crystal	symmetry	case	theory	workfunction [eV]
Ru4CuAl5	P4/mmm	(110)-oriented surface, film thickness 8.5 Å	GGA-PBEsol	4.80